Computed values

the gas-phase protolysis In(CH3O)F2 + CH3OH → In(CH3O)2F + HF by CCSD(T)//ωB97X-D3(BJ) -> enthalpy change of the reaction at 298 K 19.9 kJ mol⁻¹
the gas-phase protolysis MoHCp(CO)3 + CH3OH → Mo(CH3O)Cp(CO)3 + H2 by ωB97M-V//ωB97X-D3(BJ) (remark: this method missed its lab check on transition metals' reaction enthalpies) -> enthalpy change of the reaction at 298 K 61.4 kJ mol⁻¹, Gibbs free energy of reaction at 100 °C and 1 bar 79.2 kJ mol⁻¹, Gibbs free energy of reaction at 200 °C and 1 bar 83.7 kJ mol⁻¹, Gibbs free energy of reaction at 300 °C and 1 bar 87.9 kJ mol⁻¹, Gibbs free energy of reaction at 400 °C and 1 bar 91.8 kJ mol⁻¹
oxidative addition of NH<sub>3</sub> to Rh(hfac)(CO)<sub>2</sub> in the gas phase, giving RhH(hfac)(NH<sub>2</sub>)(CO)<sub>2</sub>, hfac: hexafluoroacetylacetonate by PW6B95-D3(BJ)//ωB97X-D3(BJ) (remark: the same calculation in ωB97M-V missed its lab check on transition metals' reaction enthalpies) -> enthalpy change of the reaction at 298 K 125.8 kJ mol⁻¹
gas-phase insertion Mo((CH3)3CN)2Cl2 + SiF2 → Mo((CH3)3CN)2(SiClF2)Cl by r2SCAN-D4//ωB97X-D3(BJ) (remark: the same calculation in ωB97M-V missed its lab check on transition metals' reaction enthalpies) -> enthalpy change of the reaction at 298 K -161.8 kJ mol⁻¹
the gas-phase oxidative addition RhH(PF3)3 + SiH4 → RhH2(SiH3)(PF3)3 by ωB97M-V//ωB97X-D3(BJ) (remark: this method missed its lab check on transition metals' reaction enthalpies) -> enthalpy change of the reaction at 298 K -87.2 kJ mol⁻¹, Gibbs free energy of reaction at 100 °C and 1 bar -29.4 kJ mol⁻¹, Gibbs free energy of reaction at 200 °C and 1 bar -13.7 kJ mol⁻¹, Gibbs free energy of reaction at 300 °C and 1 bar 1.8 kJ mol⁻¹, Gibbs free energy of reaction at 400 °C and 1 bar 17.1 kJ mol⁻¹
gas-phase proton-transfer reaction GeCl<sub>4</sub> + CH<sub>3</sub>CH(CH<sub>3</sub>)OH → GeCl<sub>3</sub>OCH(CH<sub>3</sub>)<sub>2</sub> + HCl by PBE0-D3(BJ)//ωB97X-D3(BJ) -> enthalpy change of the reaction at 298 K 18.2 kJ mol⁻¹
bimolecular gas-phase exchange Mo(CH<sub>2</sub>CHCH<sub>2</sub>)<sub>4</sub> + Zn(C<sub>2</sub>H<sub>5</sub>)<sub>2</sub> → Mo(CH<sub>2</sub>CHCH<sub>2</sub>)<sub>3</sub>(C<sub>2</sub>H<sub>5</sub>) + Zn(CH<sub>2</sub>CHCH<sub>2</sub>)(C<sub>2</sub>H<sub>5</sub>) by r2SCAN-D4//ωB97X-D3(BJ) (remark: not checked against measurements) -> enthalpy change of the reaction at 298 K 42.7 kJ mol⁻¹
bimolecular gas-phase exchange MoOCl<sub>4</sub> + In(CH<sub>3</sub>)<sub>3</sub> → MoO(CH<sub>3</sub>)Cl<sub>3</sub> + In(CH<sub>3</sub>)<sub>2</sub>Cl by PBE0-D3(BJ)//ωB97X-D3(BJ) (remark: not checked against measurements) -> enthalpy change of the reaction at 298 K -74.1 kJ mol⁻¹
ligand-exchange channel of the gas-phase IrCl3 + SiH3N(CH3)2 reaction leading to Ir(N(CH3)2)Cl2 + SiH3Cl by CCSD(T)//ωB97X-D3(BJ) (remark: not checked against measurements; strong spin-orbit coupling is left out) -> enthalpy change of the reaction at 298 K -132.8 kJ mol⁻¹
gas-phase activation of SiH<sub>2</sub>Cl<sub>2</sub> by Rh(Me-amd)(CO) to give the oxidative addition product RhH(Me-amd)(SiHCl<sub>2</sub>)(CO), Me-amd: N,N'-dimethylacetamidinate by r2SCAN-D4//ωB97X-D3(BJ) (remark: the same calculation in ωB97M-V missed its lab check on transition metals' reaction enthalpies) -> enthalpy change of the reaction at 298 K -202.9 kJ mol⁻¹
gas-phase ligand exchange Ru(EtCp)(dmpd) + AlCl3 → Ru(EtCp)Cl + Al(dmpd)Cl2, dmpd: 2,4-dimethylpentadienyl by ωB97M-V//ωB97X-D3(BJ) (remark: not checked against measurements) -> enthalpy change of the reaction at 298 K 169.8 kJ mol⁻¹, Gibbs free energy of reaction at 100 °C and 1 bar 151.1 kJ mol⁻¹, Gibbs free energy of reaction at 200 °C and 1 bar 147.3 kJ mol⁻¹, Gibbs free energy of reaction at 300 °C and 1 bar 143.7 kJ mol⁻¹, Gibbs free energy of reaction at 400 °C and 1 bar 140.3 kJ mol⁻¹
the gas-phase abstraction Ga(C2H5)3 + CH3 → Ga(CH3CH)(C2H5)2 + CH4 by ωB97M-V//ωB97X-D3(BJ) -> enthalpy change of the reaction at 298 K -47.7 kJ mol⁻¹, Gibbs free energy of reaction at 100 °C and 1 bar -48.3 kJ mol⁻¹, Gibbs free energy of reaction at 200 °C and 1 bar -48.4 kJ mol⁻¹, Gibbs free energy of reaction at 300 °C and 1 bar -48.3 kJ mol⁻¹, Gibbs free energy of reaction at 400 °C and 1 bar -48.2 kJ mol⁻¹